Computed values

Within PBE0@PBE, AsSI (space group Pnma) is found to have a theoretical energy gap of 2.68 eV. Sn2GeSiO8 (space group I-4) was studied in MACE-MPA-0+D3(BJ) (machine-learned potential), where its bulk modulus equals 210 GPa.